{"formula": "cubic Cu₃Ge", "sg": "Pm3̄m, No. 221", "case": "(311) slab, film 5.5 angstroms in thickness", "experiment": "Cu3Ge (ε1 (orthorhombic), Pmmn): work function 4.47 eV (film, epitaxial on c-plane sapphire, twinned, average over surface, KPFM)", "xc": "LDA", "work function [eV]": 4.74}
{"formula": "tetragonal Ta₂Se", "sg": "P4/nmm, No. 129", "case": "substitutional Ga on the Ta site (Ga_{Ta}) (14-fold site), 1 in every 16 substituted", "xc": "HSE06+D3(BJ)", "density of states within about 0.4 eV of the Fermi level [states/eV per atom]": 0.339}